Computed values

LDA gives the (100) facet of YBO2Se (Cmc2_1) (11.2 Å thick film) an ionization potential of 5.37 eV.